(Al,Mo)-codoped HfO2 in the non-polar Pbcn phase, with Al on 6.25% and Mo on 3.12% of cation sites, zero pressure, one Hf29Al2MoO64 SQS; DFT-LDA (remark: not checked against measurements); total energy relative to the ferroelectric orthorhombic phase (Pca21): 80.9 meV per formula unit
Sc,Mo co-doped antipolar orthorhombic Pbca HfO2 with 12.5% Sc and 6.25% Mo on the cation sites, zero pressure, one Hf26Sc4Mo2O64 SQS; DFT-LDA (remark: not checked against measurements); total energy relative to the ferroelectric orthorhombic phase (Pca21): -11.5 meV per formula unit
tetragonal (P42/nmc) ZrO2 with Nb on 6.25% of the cation sites and N on 3.12% of the anion sites, stress-free, one quasi-random Zr30Nb2O62N2 cell; r²SCAN (remark: the same calculation in r2SCAN+rVV10 missed its lab check); total energy relative to the ferroelectric orthorhombic phase (Pca21): 24.0 meV per formula unit
P21/c monoclinic phase of Hf0.5Zr0.5O2 with Zn dopants on 6.25% of cation sites and W co-dopants on 6.25%, zero pressure, one Hf14Zr14Zn2W2O64 SQS; r2SCAN+rVV10 (remark: not checked against measurements); total energy relative to the ferroelectric orthorhombic phase (Pca21): -33.0 meV per formula unit
antipolar orthorhombic (Pbca) HfO2 with Ca on 3.12% of the cation sites and W on 3.12% of the cation sites, stress-free, one quasi-random Hf30CaWO64 cell; r2SCAN+rVV10 (remark: not checked against measurements); total energy relative to the ferroelectric orthorhombic phase (Pca21): -20.4 meV per formula unit
tetragonal polymorph of ZrO2 (P42/nmc) with 6.25% of its cation sites taken by Zn and 6.25% by Mo, zero pressure, one Zr28Zn2Mo2O64 SQS; HSE06 on r2SCAN+rVV10 geometries (remark: the same calculation in r2SCAN+rVV10 missed its lab check; the tetragonal cell is distorted, and is tetragonal only on average); total energy relative to the ferroelectric orthorhombic phase (Pca21): -10.6 meV per formula unit
Sr,Nb co-doped antipolar orthorhombic Pbca Hf0.5Zr0.5O2 with 6.25% Sr and 12.5% Nb on the cation sites, zero pressure, one Hf13Zr13Nb4Sr2O64 SQS; DFT-LDA (remark: not checked against measurements); total energy relative to the ferroelectric orthorhombic phase (Pca21): -15.7 meV per formula unit
O-deficient, Pr-doped monoclinic Hf0.5Zr0.5O2 (P21/c), 18.8% of cation sites holding Pr and 4.69% of O sites empty for charge neutrality, zero pressure, one Hf13Zr13Pr6O61 SQS; r2SCAN+rVV10 (remark: not checked against measurements; the polar phase is strongly distorted; the monoclinic phase is strongly distorted); total energy relative to the ferroelectric orthorhombic phase (Pca21): 43.1 meV per formula unit